HSE06-D3(BJ)//r²SCAN+rVV10 gives the reaction SiH2CH3* → SiH2* + CH3* (decomposition of an adsorbed fragment; the group's CH3 moves to a surface Si atom that is two bonds from its site, and its Si atom bonds to a surface Si atom that is bonded to its site) at two neighbouring rebonded atoms at a step's foot (Si-SiH2CH3 and Si-H) on rebonded SB step model of otherwise clean Si(001)-(2 × 1) (surface cell area 4.73 nm²) (remark: r2SCAN+rVV10 missed its lab check on barriers; a bare dimer is flat rather than buckled in some state; its electronic state is in doubt; the steps were kept buckled, though a level form with spins is lower in some methods) a reaction barrier of 1.30 eV and a reverse reaction barrier of 2.09 eV.

r2SCAN meta-GGA gives an O atom (bonded to 2 Ga and 2 Zn; 3.35 Å from the defect) at interstitial H (charge +1; as a hydroxyl; nearest metals Zn at 2.4 Å, Zn at 2.4 Å, Zn at 2.6 Å, Ga at 2.8 Å and Zn at 2.8 Å) in In-Ga-Zn oxide (amorphous, 1:3:6 metal atomic ratio) (remark: such values missed their lab check; a learned potential made the glass; includes a lasting rearrangement of the glass) an oxygen-17 quadrupolar coupling C_Q of 2.70 MHz and an EFG asymmetry parameter η of 0.68.

rev-vdW-DF2 on r²SCAN+rVV10 geometries gives the reaction Ga-O + H2O → Ga-OH + H-O of one molecule with one Ga-O bond in amorphous phase of InGaZnO4 (representative Ga–O bond of 1.87 Å, attacked Ga 5-coordinated by O, leaving O bonded to 1 Ga, 2 Zn and 1 In at 103°, 106° and 131° to the bond) (remark: barely checked against measurements; a learned potential made the glass; other bonds change too; probably about 0.2 eV too low, to judge by coupled cluster on molecules; the search is unsure in glasses with a metal; the attacked bond doesn't fully break) a saddle-point energy (isolated molecule + pristine glass taken as zero) of 1.24 eV.

rev-vdW-DF2//r²SCAN+rVV10 gives the reaction SnH2* → Sn* + H2(g) (elimination from an adsorbed fragment; the group's H leaves with one of its own H atoms) bridging neighbouring atoms of two dimers in one row (Ge and Ge) on H-terminated Ge(001)-(2×1) except at the reaction site (surface cell area 2.56 nm²) (remark: not checked against measurements; includes a rearrangement after desorption) a desorption energy of the gaseous product of -0.35 eV.

PBEsol on r²SCAN+rVV10 geometries predicts that TiO2 (anatase, 12 f.u.) with Ti partially replaced by 4 Mg and 8 Sb (lowest-energy arrangement identified, unstressed, Cm, a ≤ b in the ideal anatase setting) (remark: not checked against measurements) has an a-axis Born effective charge averaged over the Sb atoms of 4.90 e, a site-averaged b-axis Born effective charge of antimony of 4.55 e, a mean Born effective charge Z*cc of Sb of 4.55 e, an a-axis Born effective charge averaged over the Mg atoms of 2.11 e, a site-averaged b-axis Born effective charge of magnesium of 2.37 e and a mean Born effective charge Z*cc of Mg of 2.18 e.

r²SCAN+rVV10 gives one N2 molecule in amorphous phase of Sc2O3 (site of lowest insertion energy in one supercell, nearest atom of the unperturbed glass 1.29 Å from its center, tightest contact N–Sc 2.36 Å, thermal motion neglected) (remark: a learned potential made the glass; bonds of the glass change; for the intact gas, which may also react with the glass) a highest harmonic frequency of the guest (host atoms fixed) of 2400 cm⁻¹, an ω_harm of the guest (2nd highest mode, fixed host) of 380 cm⁻¹, a harmonic vibrational frequency of the guest's 3rd highest mode with the glass atoms frozen of 320 cm⁻¹, a 4th highest harmonic vibrational wavenumber of the guest in the rigid glass of 280 cm⁻¹, a 5th highest harmonic vibrational wavenumber of the guest in the rigid glass of 220 cm⁻¹ and a 6th highest harmonic vibrational wavenumber of the guest in the rigid glass of 190 cm⁻¹.

r²SCAN ΔSCF on r²SCAN+rVV10 geometries predicts that a surface O atom (bonded to C and Si, and to Al of the adsorbate; 0.9 Å below the adsorbate-free surface's top heavy atom) beside reacted AlMe2Cl (split into CH3AlCl (on O) and C2H6 (with CH3 from the slab, with no bond to the surface)) on (101) surface of α-cristobalite SiO2 with OCH3 at a coverage of 4.9 nm⁻² (θ = 0.61 nm⁻²) (remark: its lab check passed, but had no case like this; other products may be lower) has an O 1s binding energy (referenced to the vacuum level of the adsorbate-free surface, calibrated to one measured line) of 538.47 eV, an EB(O 1s) − EB(substrate O 1s) of 1.62 eV, an initial-state component of the O 1s binding energy shift with respect to the substrate line of 1.65 eV and a screening component of the substrate-referenced oxygen 1s binding-energy shift of -0.03 eV.

DFT (PBEsol) gives Pd (space group Fm-3m) ((111)[-1-12] shear loading, all other σij = 0) (remark: past the first instability in r2SCAN) a true (Cauchy) shear stress when sheared by 31.5% of 8.14 GPa.

r²SCAN+rVV10 on rev-vdW-DF2 geometries predicts that an ordered monolayer of the amine C18H39N (R-NH2 → RNH2*, R = octadecyl) on (111) face of bare gold (surface density 3.92 molecules per nm², 2 in each cell) (remark: this kind of calculation missed its lab check; such changes were mostly too negative; without the herringbone reconstruction; not every molecule is bonded to the surface) has a ΔΦ of -2.06 eV.

r²SCAN-D4//ωB97X-D3(BJ) gives the gas-phase protolysis Ru(EtCp)(dmpd) + HCOOH → Ru(HCOO)(dmpd) + EtCpH (EtCpH: 1-ethylcyclopentadiene, dmpd: 2,4-dimethylpentadienyl) (remark: the same calculation in ωB97M-V missed its lab check on transition metals' reaction enthalpies) a ΔH of reaction at 298 K of 136.9 kJ mol⁻¹.

HSE06 hybrid DFT gives a Hf–Ti defect pair (Hf_Zr–Ti_Zr) in monoclinic ZrO2 (space group P21/c) (charge -2, spin 1, about C1 symmetry, nucleus: O with 2 Zr at 2.11 to 2.23 Å, 1 Hf at 2.15 Å and 1 Ti at 2.25 Å, 2.25 Å from the atom with the most spin) a ¹⁷O A_iso of 1.37 MHz, an anisotropic part b of the ¹⁷O hyperfine interaction (A∥ = a_iso + 2b) of -1.32 MHz, a CQ(¹⁷O) of 0.38 MHz, an EFG asymmetry parameter η of 0.35, a Voronoi spin population of the atom of 0.038 electrons and a p-projected spin magnetization within the atom's PAW sphere of 0.003 electrons.

TASK on r²SCAN geometries gives rutile GeO2 (P42/mnm) with Sb on 6.25% of the Ge sites (2.2×10²¹ cm⁻³) (periodic array of neutral dopants, at the undoped r2SCAN lattice, no spin-orbit coupling) (remark: the same calculation in HSE06 missed its lab check) a Fermi level relative to the valence band maximum of 4.641 eV, an increase in the optical gap ΔEg,opt of 1.573 eV, an electron optical effective mass of 0.570 m₀ and a bare plasma frequency ωp of 2.33 eV.

LAK on r²SCAN geometries gives an O atom (bonded to 3 In; 3.26 Å from the defect) at interstitial H (charge +1; as a hydroxyl; nearest metals Ga at 2.3 Å, In at 2.6 Å, In at 2.8 Å, Ga at 3.1 Å and In at 3.2 Å) in In-Ga-Zn oxide (amorphous, 2:1:1 metal atomic ratio) (remark: such values missed their lab check; a learned potential made the glass; includes a lasting rearrangement of the glass) an oxygen-17 quadrupolar coupling C_Q of 4.04 MHz.

optB88-vdW//rev-vdW-DF2 gives NH2 on the (111) face of rhodium precovered by N,N′-dimethylacetamidinate at 2.5 per nm² (1.57 nm² cell, Me-amd: N,N'-dimethylacetamidinate) (remark: the same calculation in rev-vdW-DF2 missed its lab check on clean surfaces; the clean surface's cell may differ in width) a change in E_ads with respect to the pristine surface (positive = less strongly bound) of 0.12 eV.

DD-PBE0 on r²SCAN geometries predicts that a single interstitial Bi atom in a-La2O3 (defect charge +2, EF at mid-gap, mean over cells (lowest-energy site in each)) (remark: not checked against measurements; a learned potential made the glass; an electronic state is unsure; the glass settled further in some cells; this method may prefer other sites) has an E_sol (ref. free Bi atom) of -1.93 eV.

rev-vdW-DF2 gives the bond-breaking step RuOF4* → RuOF3* + F* on fluorine-precovered ruthenium (0001), 11.8 F nm⁻² (1.02 nm² surface supercell) a d(Ru–F) at the transition state for the bond being cleaved of 2.63 Å, an absolute value of the transition-state imaginary frequency, frozen slab of 49 cm⁻¹, a net Bader charge of the adsorbate at the transition state of -1.37 e and a ZPE correction to the forward barrier of -0.01 eV.